{"compound": "amorphous HfO2 with a surface OH density of 6.7 nm⁻²", "system": "C atom (in C12H33HfN4; bonded to 2 H, N and C; C-N 1.45 Å, C-C 1.52 Å; one of 3 alike) of reacted Hf(NEtMe)4 (turned into C12H33HfN4 (with H from the slab, on O)), coverage 0.42 per nm²", "method": "r2SCAN ΔSCF on r2SCAN+rVV10 geometries", "remark": "not checked against measurements; one small patch, and a learned potential made the glass; other products may be lower", "XPS chemical shift of C 1s vs. C bonded to 2 H, N and C in Hf(NEtMe)4(g) [eV]": -0.90, "initial-state component of the C 1s CLS relative to C bonded to 2 H, N and C in gaseous TEMAH [eV]": -0.16, "carbon 1s core-level shift, final-state component, relative to C bonded to 2 H, N and C in gaseous TEMAH [eV]": -0.74}